monoclinic HfO2(001) between Ti3AlC(001) electrodes, added Si atom (bonded to 1 C at 1.99 Å, 2 Al at 2.72 to 2.73 Å and 1 Hf at 3.22 Å; in the electrode's outer plane) at Si on Ti's site (in the electrode's outer plane) in a stack by r2SCAN ΔSCF (remark: atoms' shifts narrowly missed their lab check; one small model of the interface; atoms move off their sites; the stack's own moments are left out; the oxide's binding energies are probably too high) -> core-level Si 2p binding energy (from the Fermi level, calibrated to one measured line) 99.88 eV